First-principles data

Crystal	Symmetry	Case	Functional	Remark	Result
Y2ScInN4	I4/mmm	-1% biaxial strain in the (110) plane	revPBE	-	calculated minimum direct band gap 0.622 eV
TiSiC$_2$	No. 160	-	DFT (r2SCAN)	without LO-TO splitting	highest Γ-point phonon frequency 767 1/cm
cubic TaBiBa$_2$O$_6$	-	+1.5% axial strain in the [001] direction	DFT (PBE)	-	minimum optical phonon frequency ω$_{min}$ at the Γ point (imaginary modes negative) -138.2 1/cm
AuPZr2O6	P4/mmm	-	DFT (PBEsol)	-	ΔE$_f$ -1.6 eV atom⁻¹
hexagonal sodium antimonide	No. 194	+2.4% isotropic strain within the (11$\bar{2}$0) plane	revPBE	-	elastic strain energy 4.369 meV per atom; mean in-plane normal stress in the tension-positive convention 0.841 GPa
Mg2Zn3S3Se2	R3m	-	PET-MAD-S 1.6 (machine-learned potential)	-	minimum optical phonon frequency ω$_{min}$ at the Γ point (imaginary modes negative) 36.80 1/cm
GaInCu$_2$O$_4$	No. 187	-	DFT (PBE)	-	B$_0$ 130 GPa
chromium difluoride	No. 14	+2.4% isotropic strain within the (100) plane	PBE+D3(BJ)	-	longest F bond length in the first coordination shell 2.003 Å; perpendicular strain ε$_⊥$ along the (100) normal -3.451 %